trigonal Ga3P2As (space group P3m1, no. 156), ε_biax = -2.25% in the (0001) plane, all other strains zero by PET-OMAD-S (machine-learned potential) → energy relative to the unstrained cell 12.84 meV/atom, mean in-plane stress, positive in tension -4.604 GPa
Au3Cu (space group Pm-3m), -1% biaxial strain in the (110) plane by HSE06 → energy relative to the unstrained cell 1.501 meV/atom, mean in-plane stress, positive in tension -1.594 GPa
cubic Au3VSe4 (space group P-43m, no. 215), -0.75% (110) biaxial strain by r2SCAN → energy relative to the unstrained cell 0.528 meV/atom, mean in-plane stress, positive in tension -0.411 GPa
orthorhombic Al3GaC2O2 (space group Fmm2, no. 42), -0.8% axial strain in the [010] direction by SCAN+rVV10 → energy relative to the unstrained cell 0.510 meV/atom, uniaxial stress, positive in tension -1.888 GPa